Simulation summary

crystal; symmetry; system; method; ΔE_f [eV per atom]
NiIn2O4 spinel; -; FM; DFT-PBEsol; -1.24
Ca3HfSnO7; I4mm; -; DFT-r2SCAN; -3.02
Ga3Al4N3As4; Imm2, #44; -; DFT-r2SCAN; -0.47
Ga5N3As2; Cm, #8; -; SOGGA; -0.26